Simulation summary

Task: estimate the PBE+U result for Li2EuGaF7 in Imma.
Answer: highest spin magnetic moment among all atomic sites 6.740 Bohr magnetons

Q: What does MACE-MPA-0 (machine-learned potential) give for TiNbN2 in P3m1?
A: The ΔE$_{f}$ is -1.14 eV/atom.

Task: estimate the PBE+D3(BJ) result for Al$_{6}$Te$_{2}$Se$_{3}$S in Cm.
Answer: atomic volume 26.3 Å³ per atom

Q: What does GGA-PBEsol give for a two-dimensional crystal of In$_{4}$Ga$_{2}$Se$_{5}$S (both in-plane lattice constants changed by +0.75%) (remark: doubtful)?
A: The conduction band minimum below the vacuum level is 4.38 eV.